First-principles data

formula  functional  remark  log10 of the forward rate constant in s⁻¹ (200 °C)  log10 of the forward rate constant in s⁻¹ (300 °C)  log10 of the forward rate constant in s⁻¹ (400 °C)  log10 of the backward rate constant in s⁻¹ (300 °C, per site at unit coverages)
decomposition of adsorbed CCHCO to adsorbed CHC and adsorbed CO on the Co(0001) surface  harmonic transition-state theory on rev-vdW-DF2  this method missed its lab check on barriers  8.7  9.6  10.2  1.2